| formula | space group | theory | bulk modulus B_0 [GPa] |
|---|---|---|---|
| GaAl2P2As | Imm2 | DFT-PBEsol | 81 |
| Pd2AgSn | Fm-3m | DFT-PBEsol | 156 |
| MgCdZn3Te5 | R3m | DFT-PBEsol | 45 |
| LiBaN | P42/mmc | DFT-PBEsol | 48 |
| aluminium niobate (AlNbO4) | Cmmm, no. 65 | DFT-PBEsol | 221 |
| NaIrTe2 | P-3m1, no. 164 | HISS | 54 |
| Al2AgCu5 | P4/mmm | EAM (force field) | 109 |
| InSnSb | P3m1, no. 156 | DFT-PBEsol | 42 |